DFT results

Compound & Space group & System & Functional & Result \\
\hline
barium magnesium phosphide (BaMg2P2) & Fddd, #70 & - & r2SCAN & lowest optical phonon at the zone centre (negative if imaginary) 44.43 cm⁻¹; mean lattice thermal conductivity at 300 K 2.014 W/(m K); mean lattice thermal conductivity at 300 K with a single isotope of each element 2.034 W/(m K) \\
Sr6Mg3ZnCu2 intermetallic & Cmmm, #65 & - & r2SCAN & mean distance from Cu to its 8 nearest neighbours 3.296 Å \\
SiSe2F5 & C2/m, #12 & - & HSE06+D3(BJ) & density of states within about 0.2 eV of the Fermi level 0.086 states/eV per atom \\
In3GaP2As2 & Amm2 & +3.38% shear strain between [100] and [010] & r2SCAN & lowest optical phonon at the zone centre (negative if imaginary) 47.00 cm⁻¹ \\